1. amorphous InGaZnO4 of low density (5.53 g/cm³), Zn atom (bonded to 5 O; 3.64 Å from the defect) at interstitial H (charge -1; as a hydroxyl; nearest metals Ga at 2.4 Å, Zn at 2.5 Å, In at 3.1 Å, Ga at 3.4 Å and Zn at 3.6 Å): r2SCAN (remark: such values missed their lab check; a learned potential made the glass; metals trap two of the electrons, and in HSE06 such forms are almost never as stable as charge +1; includes a lasting rearrangement of the glass) quadrupole coupling C_Q of ⁶⁷Zn 25.2 MHz, field-gradient asymmetry η 0.16